- CaPd5 (space group P6/mmm), Sr substituting for Ca, 1 in 6: PBE (remark: doubtful: it includes the strain energy of another functional's geometry) substitutional energy 0.05 eV
- δ-molybdenum mononitride (space group P63mc), W replacing Mo (site 1 of 2), substituted fraction x = 1/16: PBEsol substitutional energy 0.36 eV
- WMoS2Se2 (space group P3m1), Nb substituting for W, 1 in 4: PBEsol (remark: doubtful: it includes the strain energy of another functional's geometry) substitutional energy -1.02 eV
- PtBaSi3 (space group I4mm), K replacing Ba, substituted fraction x = 1/5: PBEsol substitutional energy 1.95 eV
- SnMg2SiN4 (space group I-4), Sb replacing Sn, substituted fraction x = 1/4: LAK (remark: doubtful: it includes the strain energy of another functional's geometry) substitutional energy 2.41 eV
- CdH2O2, N replacing O in a sheet, substituted fraction x = 1/14: SevenNet-0 (machine-learned potential) substitutional energy 4.27 eV
- TaHfTe4 (space group P2/m), I replacing Te (next to 2 Hf and 1 Ta), substituted fraction x = 1/16: r2SCAN+D3(BJ) substitutional energy -0.28 eV
- AuSn4 (space group C2/c), Sb substituting for Sn, 1 in 24: r2SCAN substitutional energy 0.15 eV
- Pt2MoSi3 (space group Pmc21), Ga replacing Si (next to 1 Mo, 5 Pt and 2 Si), substituted fraction x = 1/12: PET-MAD-S 1.6 (machine-learned potential) substitutional energy 0.16 eV
- AlTi2N (space group P63/mmc), W replacing Ti, substituted fraction x = 1/16: r2SCAN substitutional energy 2.03 eV
- delafossite silver indium oxide (space group R-3m), Ge replacing In, substituted fraction x = 1/7: r2SCAN+rVV10 substitutional energy 0.58 eV
- Nb4AsP3 (space group Cc), Se replacing P (site 2 of 3), substituted fraction x = 1/12: PBE substitutional energy 0.56 eV
- rutile-type iridium oxide, N replacing O, substituted fraction x = 1/16: PBEsol (remark: doubtful: it includes the strain energy of another functional's geometry) substitutional energy 1.71 eV
- thorium titanate (ThTi2O6) (space group C2/c), Hf replacing Ti, substituted fraction x = 1/8: r2SCAN (remark: doubtful) substitutional energy -0.75 eV
- Ga4PN3 (space group P-43m), Se replacing P, substituted fraction x = 1/4: PBEsol (remark: doubtful) substitutional energy -0.15 eV
- B2 ruthenium aluminide (space group Pm-3m), Cd replacing Al, substituted fraction x = 1/16: SevenNet-l3i5 (machine-learned potential) substitutional energy 3.14 eV
- GeSiCSn (space group R3m), Sb substituting for Sn, 1 in 7: PBEsol substitutional energy 1.29 eV
- Al2Ga4P3As3 (space group P3m1), Si replacing P (site 3 of 3), substituted fraction x = 1/9: PBEsol substitutional energy 1.76 eV
- HgCdBr4 (space group P-4m2), Ag replacing Cd, +2% (001) epitaxial strain, dopant fraction 1/4: PBE+D3(BJ) substitutional energy 2.52 eV
- AlMn3Ir4 (space group Im-3m), Ge replacing Mn, substituted fraction x = 1/12: PET-OMat-S (machine-learned potential) substitutional energy -0.22 eV
- Zn2CdS3 (space group I-4m2), Cl replacing S (next to 2 Cd and 2 Zn), substituted fraction x = 1/15: PBEsol substitutional energy 1.19 eV
- LiC (space group Immm), Ga replacing C, substituted fraction x = 1/16: revPBE (remark: doubtful: it includes the strain energy of another functional's geometry) substitutional energy 3.47 eV
- Al3N2As (space group Cm), Ge substituting for As, 1 in 5: PBE substitutional energy 0.13 eV
- WSi2 (space group Immm), Al substituting for Si, under -0.5% of biaxial strain in the (100) plane, 1 in 18: PBE (remark: doubtful: it includes the strain energy of another functional's geometry) substitutional energy 0.13 eV
- WMoS3Te (space group P3m1), N substituting for S (site 2 of 3), under +3% of biaxial strain in the (0001) plane (on the ordered crystal's own axes), 1 in 12: PET-OMAD-S (machine-learned potential) (remark: doubtful: it includes the strain energy of another functional's geometry) substitutional energy 1.74 eV
- ZnMg3O4 (space group Pmm2), F replacing O (site 3 of 4), substituted fraction x = 1/16: LDA (remark: doubtful: it includes the strain energy of another functional's geometry) substitutional energy 0.98 eV
- Hg2SeTe (space group P3m1), Mn replacing Hg (next to 1 Se and 3 Te), substituted fraction x = 1/18: MACE-MPA-0 (machine-learned potential) substitutional energy -0.20 eV
- InGaO3 (space group R32), Sn substituting for In, 1 in 8: PBEsol (remark: doubtful: it includes the strain energy of another functional's geometry) substitutional energy 0.70 eV
- ZnMg7S8 (space group Cmmm), Ag replacing Mg (site 1 of 4), substituted fraction x = 1/21: PBEsol substitutional energy 3.78 eV
- Mo3WSe6Te2 (space group P3m1), Bi replacing Te (site 1 of 2), substituted fraction x = 1/6: PBE+D3(BJ) substitutional energy 1.24 eV
- AlInSc6C2 (space group P4/mmm), W replacing Sc (site 3 of 3), substituted fraction x = 1/18: PET-OMAD-S (machine-learned potential) substitutional energy 1.62 eV
- Ge2SbGaTe4Se (space group P3m1), Bi replacing Sb, substituted fraction x = 1/4: LDA (remark: doubtful: it includes the strain energy of another functional's geometry) substitutional energy -0.10 eV